{"compound": "monoclinic HfO2", "space_group": "P2_1/c, #14", "system": "(Sn_Hf–Cu_i) defect complex, charge 0, spin 1/2, about C1 symmetry, nucleus: Cu with 3 O at 1.97 to 2.03 Å, 1 Sn at 2.45 Å and 2 Hf at 2.75 Å, part of the defect, 2.45 Å from the atom with the most spin", "method": "r2SCAN on HSE06 geometries", "remark": "transition-metal guests' couplings missed their lab check; this charge is never the stable one; the orbital term is left out, and may be large", "dipolar ⁶³Cu hyperfine coupling A_dip (A∥ = A_iso + 2A_dip) [MHz]": 35.1}
{"compound": "cubic GaP", "system": "Cu_Ga, charge 0, spin 1, about C3v symmetry, nucleus: Cu with 4 P at 2.27 to 2.32 Å, part of the defect and with the most spin", "method": "PBEsol on HSE06 geometries", "remark": "transition-metal guests' couplings missed their lab check; sensitive to the k-mesh; rough, as it's sensitive to the k-mesh; the orbital term is left out, and may be large", "dipolar ⁶³Cu hyperfine coupling A_dip (A∥ = A_iso + 2A_dip) [MHz]": -23.8}
{"compound": "zincite (OZn)", "system": "(Cu_Zn–N_O) defect complex, charge +3, spin 1/2, about Cs symmetry, nucleus: Cu with 2 O at 1.81 Å and 1 N at 1.88 Å, part of the defect, 1.88 Å from the atom with the most spin", "method": "HSE06 hybrid DFT", "remark": "transition-metal guests' couplings missed their lab check; may be spin-contaminated; the orbital term is left out, and may be large", "dipolar ⁶³Cu hyperfine coupling A_dip (A∥ = A_iso + 2A_dip) [MHz]": 170}
{"compound": "3C-CSi", "space_group": "F-43m, #216", "system": "Cu_Si, 3C polytype, charge +1, spin 1, about C3v symmetry, nucleus: Cu with 4 C at 2.00 to 2.03 Å, part of the defect and with the most spin", "method": "r2SCAN on HSE06 geometries", "remark": "transition-metal guests' couplings missed their lab check; the orbital term is left out, and may be large", "dipolar ⁶³Cu hyperfine coupling A_dip (A∥ = A_iso + 2A_dip) [MHz]": -50.0}